crystal	space group	case	method	remark	calculated band gap [eV]
Ga$_3$B$_2$NAs$_4$	#160	-	HSE06	-	0.00
ZnMo$_6$Si	#200	-	r2SCAN	-	0.00
Cd$_2$SrN$_2$	#164	constrained to the SrCa$_2$N$_2$ lattice	TPSSh	doubtful: the k-mesh, or the interpolation on it, may be too coarse	0.23
Rb₂KBr₃	P3̄m1, No. 164	-	HSE06	-	5.43
Zn$_3$CdS$_3$Te	#8	-	r2SCAN	-	0.73
LiYO$_2$	#194	-	M08-SO	-	6.95
BiMo$_3$	#223	-	r2SCAN	-	0.00
Cs4SSe	R-3m	-	HSE06	-	2.72
VCu$_2$TeS$_3$	#8	under biaxial strain of +1.5% in the (001) plane, other dimensions fixed	vdW-DF-cx	-	0.00
CuPdRhZr	#47	-	LDA	-	0.00
AlYF$_6$	#225	-	HSE06	-	9.56
TlAgSe	#62	biaxial ε$_∥$ = -2.4%, (010) plane	DD-r2SCANH	-	1.08
GaPd$_2$Mg$_6$	#164	-	WC	-	0.00
In$_4$Ag$_2$Y	#123	constrained to the ScAg$_2$In$_4$ lattice	HISS	-	0.00
Sn3MgO4	Amm2	+4.5% shear strain between [010] and [100]	optB88-vdW	-	1.08
SO$_2$	#19	under 2 GPa	rVV10	-	2.25